Calculated properties

Calculations on Y$_{4}$Zn$_{3}$Ga (R-3m) with r2SCAN+rVV10 yield a density of states within about 0.4 eV of the Fermi energy of 0.703 states/eV per atom.

Calculations on the point defect Ga$_{Al}$ (site 1 of 3) in Ag$_{5}$Al$_{3}$ (R3m) (1 of 12 replaced) with LDA yield a density of states within about 0.4 eV of the Fermi energy of 0.279 states/eV per atom.

Calculations on the point defect Tl$_{In}$ in LaInAl (Pnma) (doped with 25% thallium) with mBEEF yield a density of states within about 0.4 eV of the Fermi energy of 0.644 states/eV per atom.

Calculations on Sr2Cu3ZnSn4 (P-4m2) with HSEsol yield a density of states within about 0.4 eV of the Fermi energy of 0.298 states/eV per atom.

Calculations on YPd$_{5}$Ga (P4/mmm) with vdW-DF-cx yield a density of states within about 0.4 eV of the Fermi energy of 0.456 states/eV per atom.

With HSE06, we obtain for the neutral point defect V$_{Nb}$ in K$_{3}$TiNb$_{2}$O$_{9}$ (P-3m1) (30-atom supercell) a density of states within about 0.4 eV of the Fermi energy of 0.249 states/eV per atom.

With r²SCAN, we obtain for the point defect Nb$_{Sc}$ (7-fold site) in Sc$_{4}$Ir$_{3}$ (R-3m) (1 of 16 replaced) a density of states within about 0.4 eV of the Fermi energy of 0.477 states/eV per atom.

Calculations on Ti$_{2}$MoSi$_{2}$ (P4/mbm) with OFR2 yield a density of states within about 0.4 eV of the Fermi energy of 0.499 states/eV per atom.

With r²SCAN, we obtain for the neutral point defect V$_{Co}$ in FeCo$_{2}$Ga$_{4}$ (I4/mmm) (28-atom supercell) (remark: doubtful) a density of states within about 0.4 eV of the Fermi energy of 0.336 states/eV per atom, a degree of spin polarisation around E$_{F}$ of 38.07 %, a total magnetic moment per cell of 0.234 Bohr magnetons and a maximum local spin moment of 2.129 Bohr magnetons.

Calculations on the (11-20) ScTe surface (P6$_{3}$/mmc) (10.2 Å thick layer) with PBEsol yield a density of states within about 0.4 eV of the Fermi energy of 0.838 states/eV per atom.

Calculations on V$_{3}$Te$_{2}$ (I4/mmm) with HSEsol yield a density of states within about 0.4 eV of the Fermi energy of 0.517 states/eV per atom.

Calculations on Sr$_{2}$HfAlO$_{6}$ (Fm-3m) with PBEsol yield a density of states within about 0.4 eV of the Fermi energy of 0.519 states/eV per atom.

Calculations on the neutral point defect V$_{Cu}$ in Cu$_{2}$InO$_{4}$ (I4$_{1}$/a) (28-atom supercell) with BEEF-vdW yield a density of states within about 0.4 eV of the Fermi energy of 0.260 states/eV per atom, a degree of spin polarisation around E$_{F}$ of 8.92 %, a total magnetic moment per cell of 0.565 Bohr magnetons and a maximum local spin moment of 0.169 Bohr magnetons.

With r²SCAN, we obtain for Nb substituting for Si in FeSi2 (P4/mmm) (1 in 16) a density of states within about 0.4 eV of the Fermi energy of 0.437 states/eV per atom.

Calculations on the point defect As$_{S}$ (site 3 of 3) in TiSnS$_{2}$Se$_{2}$ (Cm) (1 of 12 replaced) with mBEEF yield a density of states within about 0.4 eV of the Fermi energy of 0.275 states/eV per atom.

With HSE06, we obtain for the point defect Al$_{In}$ in CrPd$_{6}$In (Pmmm) (1 of 4 replaced) a density of states within about 0.4 eV of the Fermi energy of 0.553 states/eV per atom, a total magnetic moment per cell of 0.001 Bohr magnetons and a maximum local spin moment of 3.608 Bohr magnetons.

Calculations on the point defect Ge$_{Tl}$ in Li$_{3}$Tl (Fm-3m) (1 of 8 replaced) with r2SCAN+SOC yield a density of states within about 0.4 eV of the Fermi energy of 0.358 states/eV per atom.

With r2SCAN+SOC, we obtain for Zr$_{6}$PtPd (Pm-3) a density of states within about 0.4 eV of the Fermi energy of 1.054 states/eV per atom.

With HSE06+D3(BJ), we obtain for the neutral point defect V$_{S}$ (site 1 of 2) in Pt$_{4}$S$_{2}$Se$_{5}$Te (P3m1) (36-atom supercell) a density of states within about 0.4 eV of the Fermi energy of 0.176 states/eV per atom.

With r2SCAN+SOC, we obtain for Mg substituting for Ti in B11 TiAu (P4/nmm) (1 in 16) a density of states within about 0.4 eV of the Fermi energy of 0.632 states/eV per atom.

Calculations on LaRuSi$_{2}$ (P2$_{1}$/m) with PBEsol yield a density of states within about 0.4 eV of the Fermi energy of 0.431 states/eV per atom.

Calculations on the neutral point defect V$_{Ni}$ (site 1 of 4) in Ti$_{2}$MoNi$_{9}$ (P4/mmm) (48-atom supercell) with r²SCAN yield a density of states within about 0.4 eV of the Fermi energy of 0.940 states/eV per atom.

Calculations on the point defect S$_{Se}$ (site 2 of 3) in Ta$_{2}$PdSe$_{6}$ (C2/m) (1 of 18 replaced) with r2SCAN+D3(BJ) yield a density of states within about 0.4 eV of the Fermi energy of 0.150 states/eV per atom.

Calculations on the neutral point defect V$_{Mo}$ in MoPd$_{6}$Zn (P4/mmm) (32-atom supercell) with PBEsol yield a density of states within about 0.4 eV of the Fermi energy of 0.784 states/eV per atom.